{"compound": "rhombohedral Al1 Ga1 In2 O6", "space_group": "No. 146", "system": "+3% shear deformation between [11-20] and [1-100]", "method": "PBE0@PBE", "computed minimum direct band gap [eV]": 4.598}
{"compound": "W3MoO12", "space_group": "Cm", "system": "+2.4% uniaxial strain along [100]", "method": "r²SCAN", "strain energy per atom [meV atom⁻¹]": 4.633, "applied uniaxial stress (σ > 0 for tension) [GPa]": 2.101}